1. trigonal Tl₂PbS₂ (thallium lead sulfide) (P-3m1): r2SCAN+rVV10 CIELAB lightness 71, CIELAB red-green coordinate a* 0.00, CIELAB b* (+ yellow, − blue) -4, C*ab 4
2. tetragonal ScZrCu intermetallic (I4mm): DFT (r2SCAN) CIELAB lightness 81, CIELAB red-green coordinate a* -2, CIELAB b* (+ yellow, − blue) 2, C*ab 3